Computed values

| compound | system | functional | remark | surface stress f along the 5.18 Å cell axis (f > 0 for tension) [N/m] | surface stress component perpendicular to the 5.18 Å axis (positive in tension) [N/m] | magnitude of the surface shear stress along the 5.18 Å cell edge [N/m] |
|---|---|---|---|---|---|---|
| a free-standing (100) film of 8 cation layers cut from monoclinic (P21/c) HfO2 | bare | r²SCAN+rVV10 | not checked against measurements | 0.78 | -0.32 | 0.01 |